{"formula": "tetragonal KNaAl2Si2", "sg": "P4mm, no. 99", "xc": "LDA", "cell volume per atom [Å³/atom]": 21.9}
{"formula": "tetragonal MgB2S4", "sg": "I4/m, no. 87", "xc": "LDA", "cell volume per atom [Å³/atom]": 16.2}
{"formula": "tetragonal Fr2RbBiH2F4", "sg": "I4/mmm, no. 139", "xc": "r2SCAN+D3(BJ)", "cell volume per atom [Å³/atom]": 23.5}
{"formula": "tetragonal ScAlN2", "sg": "P4/mmm, no. 123", "case": "at 3 gigapascals", "xc": "LDA", "cell volume per atom [Å³/atom]": 9.5}